First-principles data

We ran r2SCAN on Ag3GeF9 (space group C2/c) and found that its shear modulus is 15.9 GPa, its Young's modulus is 41.5 GPa, its Poisson ratio is 0.31, its density is 4.91 g/cm³, its hydrostatic bulk modulus is 32.6 GPa and its universal anisotropy index is 2.0.

When TaNb2Ir (space group Ama2) is calculated with r2SCAN, the theoretical band gap with spin-orbit coupling is 0.00 eV.